{"compound": "β-phase Ga₂O₃ (C2/m) at a doping level of 3.2×10²¹ cm⁻³ (Nb substituting for 8.33% of the Ga atoms)", "system": "neutral dopant in a periodic supercell, site coordinated by 6 O, undoped r2SCAN lattice parameters, C_s site symmetry, without SOC", "method": "HSE06 on r2SCAN geometries", "remark": "not checked against measurements", "calculated mean energy of the lowest majority-spin Nb d level in the gap (above the valence band edge) [eV]": 3.82, "calculated bottom of the lowest majority-spin Nb d level in the gap (above the valence band edge) [eV]": 3.66, "calculated top of the lowest majority-spin Nb d level in the gap (above the valence band edge) [eV]": 3.89, "filling of the lowest majority-spin Nb d level in the gap [%]": 100, "share on Nb of the lowest majority-spin Nb d level in the gap [%]": 82}